Calculated properties

## Ag3ZnGa6 (P-3m1)
r²SCAN results
perceptual lightness L*: 93
a* (CIELAB colour): 0.00
CIELAB b* (+ yellow, − blue): 0.00
chroma in the CIE L*a*b* colour space: 0.00

## K2CdI2Br2 (Ama2)
r2SCAN+rVV10 results
formation energy: -1.43 eV per atom

## monoclinic Al(NH$_{3}$)$_{2}$I$_{3}$ (C2/m, no. 12)
r2SCAN shifted to the HSE06 gap + spin-orbit coupling results
zero-frequency electronic refractive index: 1.95
high-frequency dielectric constant: 3.78
refractive index n (λ = 589 nm): 2.01
Δn(λ → ∞): 0.195
optical birefringence at 589 nm: 0.227
Abbe number (ν$_{d}$): 21

## orthorhombic Mg-Pd-Pt compound MgPd$_{5}$Pt$_{6}$ (Immm, no. 71)
r²SCAN results
Mg-site V$_{zz}$: 0.14 ×10²¹ V/m²
electric field gradient asymmetry η at the magnesium nucleus: 0.69
size of the Mg NMR quadrupolar coupling C$_{Q}$: 0.689 MHz
highest Mg NQR frequency: 0.192 MHz